Simulation summary

[r2SCAN] Ti-substituted In2O3 (Ia-3, 6.25% of the In sublattice, dopant concentration 1.9×10²¹ cm⁻³), periodic array of neutral dopants, site beside 6 O, at the undoped r2SCAN lattice, site symmetry 2 (remark: not checked against measurements; another form is close in energy, and other methods may prefer it): solute lattice expansion coefficient (linear strain per solute number density) = -0.83 Å3, computed strain-only band gap change ΔEg on doping = 0.027 eV
[r2SCAN] In2O3 (cubic, Ia-3) with a substitutional La content of 9.5×10²⁰/cm³ (3.12% of In lattice sites), periodic array of neutral dopants, site beside 6 O, at the undoped r2SCAN lattice, site symmetry 2 (remark: not checked against measurements; another form is close in energy, and other methods may prefer it): solute lattice expansion coefficient (linear strain per solute number density) = 4.04 Å3, computed strain-only band gap change ΔEg on doping = -0.066 eV